First-principles data

formula, case, method, remark, result
the reaction NH3* + O* → NH2* + OH* on Ru(10-15) precovered with 8.9 O per nm², 1.35 nm² cell, harmonic transition-state theory on optB88-vdW//rev-vdW-DF2, "the same calculation in rev-vdW-DF2 missed its lab check on clean surfaces' barriers; the layer rearranges into a higher form than its reference, and a lower one may exist; the search may have missed a lower arrangement of the layer", base-10 logarithm of the per-site forward rate constant in s⁻¹ at 200 °C and unit coverages 2.1; base-10 logarithm of the per-site forward rate constant in s⁻¹ at 300 °C and unit coverages 4.1; base-10 logarithm of the per-site forward rate constant in s⁻¹ at 400 °C and unit coverages 5.4; log10 of the backward rate constant in site⁻¹ s⁻¹ at 300 °C and unit coverages 2.1
reaction Mo(N(CH3)2)2* + O* → Mo(CH3NCH2)(N(CH3)2)* + OH* on Mo(111), -, harmonic transition-state theory on rev-vdW-DF2, this method missed its lab check on barriers, base-10 logarithm of the per-site forward rate constant in s⁻¹ at 200 °C and unit coverages 4.7; base-10 logarithm of the per-site forward rate constant in s⁻¹ at 300 °C and unit coverages 6.1; base-10 logarithm of the per-site forward rate constant in s⁻¹ at 400 °C and unit coverages 7.1; log10 of the backward rate constant in site⁻¹ s⁻¹ at 300 °C and unit coverages 9.3
the reaction Ir(cyclo[CCH2CH2CHCHCH2CH2CH])* → Ir* + cyclo[CCH2CH2CHCHCH2CH2CH]* on Ir(211), -, harmonic transition-state theory on rev-vdW-DF2, this method missed its lab check on barriers; a much lower path may exist, log10 of the forward rate coefficient in s⁻¹ at 200 °C -4.9; log10 of the forward rate coefficient in s⁻¹ at 300 °C -1.6; log10 of the forward rate coefficient in s⁻¹ at 400 °C 0.8; log10 of the backward rate constant in site⁻¹ s⁻¹ at 300 °C and unit coverages 1.1
the reaction WCl6* + Al* → WCl5* + AlCl* on W(110), -, harmonic transition-state theory on optB88-vdW//rev-vdW-DF2, the same calculation in rev-vdW-DF2 missed its lab check on barriers; a lower minimum lies just before the saddle; the saddle is mainly another motion than the bond's breaking; further bonds break past the saddle, base-10 logarithm of the per-site forward rate constant in s⁻¹ at 200 °C and unit coverages 13.0; base-10 logarithm of the per-site forward rate constant in s⁻¹ at 300 °C and unit coverages 13.0; base-10 logarithm of the per-site forward rate constant in s⁻¹ at 400 °C and unit coverages 12.9
the reaction AlH(CH3)2F* + IrF5* → Ir(CH3)F5* + AlH(CH3)F* on Al/Ir-terminated IrAl(110), -, harmonic transition-state theory on rev-vdW-DF2, "this method missed its lab check on barriers; a bond is so stretched that an adsorbate may be little more than its pieces; the barrier may be far too high, as the path may not begin at the reactant's lowest pose; only an estimate, as no saddle converged", base-10 logarithm of the per-site forward rate constant in s⁻¹ at 200 °C and unit coverages -5.9; base-10 logarithm of the per-site forward rate constant in s⁻¹ at 300 °C and unit coverages -2.4; base-10 logarithm of the per-site forward rate constant in s⁻¹ at 400 °C and unit coverages 0.1; log10 of the backward rate constant in site⁻¹ s⁻¹ at 300 °C and unit coverages 4.2
the reaction AlHCl2* → AlCl2* + H* on Al-terminated Al3Ti(110), -, harmonic transition-state theory on RPBE//rev-vdW-DF2, -, log10 of the forward rate coefficient in s⁻¹ at 200 °C 9.9; log10 of the forward rate coefficient in s⁻¹ at 300 °C 10.6; log10 of the forward rate coefficient in s⁻¹ at 400 °C 11.1; log10 of the backward rate constant in site⁻¹ s⁻¹ at 300 °C and unit coverages 10.6; base-10 logarithm of the reactive sticking coefficient at 300 °C 0.0
decomposition of adsorbed RhCl(CO)2 to adsorbed RhCl(CO) and adsorbed CO on Rh(111) with 9.9 preadsorbed O atoms per nm², slab area 1.01 × 10⁻¹⁴ cm² per cell, harmonic transition-state theory on RPBE//rev-vdW-DF2, "the layer rearranges into a higher form than its reference, and a lower one may exist; the search may have missed a lower arrangement of the layer; the barrier may be far too high, as the top wasn't joined to the reactant; no saddle, as the path falls straight to the products; may be too fast, as any rise to the separated fragments isn't counted", "log10 of the forward rate coefficient in s⁻¹ at 200 °C -2.4; log10 of the forward rate coefficient in s⁻¹ at 300 °C 0.1; log10 of the forward rate coefficient in s⁻¹ at 400 °C 1.9; log10 of the reactive sticking probability at 300 °C, assuming no blocking by the layer -15.0"
the reaction CH3NH2* → CH3NH* + H* on Si-terminated IrSi(011) (axes b < a < c), -, harmonic transition-state theory on rev-vdW-DF2, this method missed its lab check on barriers, log10 of the forward rate coefficient in s⁻¹ at 200 °C 6.9; log10 of the forward rate coefficient in s⁻¹ at 300 °C 8.0; log10 of the forward rate coefficient in s⁻¹ at 400 °C 8.7; log10 of the backward rate constant in site⁻¹ s⁻¹ at 300 °C and unit coverages 6.9; base-10 logarithm of the reactive sticking coefficient at 300 °C 0.0
Al(N(CH3)2)F* → AlF* + N(CH3)2* on the Al-terminated Al3Ta(110) surface, -, harmonic transition-state theory on optB88-vdW//rev-vdW-DF2, the same calculation in rev-vdW-DF2 missed its lab check on barriers, log10 of the forward rate coefficient in s⁻¹ at 200 °C 1.5; log10 of the forward rate coefficient in s⁻¹ at 300 °C 3.5; log10 of the forward rate coefficient in s⁻¹ at 400 °C 5.0; log10 of the backward rate constant in site⁻¹ s⁻¹ at 300 °C and unit coverages 8.6
the reaction Mo(N(CH3)2)* → Mo* + N(CH3)2* on Si-terminated hexagonal MoSi2(10-11), -, harmonic transition-state theory on r²SCAN+rVV10//rev-vdW-DF2, the same calculation in rev-vdW-DF2 missed its lab check on barriers; the saddle has no imaginary mode on a rigid slab, log10 of the forward rate coefficient in s⁻¹ at 200 °C 2.7; log10 of the forward rate coefficient in s⁻¹ at 300 °C 4.4; log10 of the forward rate coefficient in s⁻¹ at 400 °C 5.5; log10 of the backward rate constant in site⁻¹ s⁻¹ at 300 °C and unit coverages 11.0
the reaction Ni(tmeda)Cl2* → NiCl2* + tmeda* on Si-terminated NiSi2(111), tmeda: tetramethylethylenediamine, harmonic transition-state theory on optB88-vdW//rev-vdW-DF2, "the same calculation in rev-vdW-DF2 missed its lab check on barriers; the path may rise further; a lower path, on which other bonds change too, may exist; it probably has a faster way to split; only an estimate, as no saddle converged", log10 of the forward rate coefficient in s⁻¹ at 200 °C 3.9; log10 of the forward rate coefficient in s⁻¹ at 300 °C 5.3; log10 of the forward rate coefficient in s⁻¹ at 400 °C 6.3; log10 of the backward rate constant in site⁻¹ s⁻¹ at 300 °C and unit coverages -2.7; base-10 logarithm of the reactive sticking coefficient at 300 °C 0.0
*CH3NCH2 → *CH3NCH + *H on CoSi2(111) (Si-terminated), -, harmonic transition-state theory on optB88-vdW//rev-vdW-DF2, the same calculation in rev-vdW-DF2 missed its lab check on barriers, log10 of the forward rate coefficient in s⁻¹ at 200 °C 6.4; log10 of the forward rate coefficient in s⁻¹ at 300 °C 7.8; log10 of the forward rate coefficient in s⁻¹ at 400 °C 8.7; log10 of the backward rate constant in site⁻¹ s⁻¹ at 300 °C and unit coverages 5.9; base-10 logarithm of the reactive sticking coefficient at 300 °C 0.0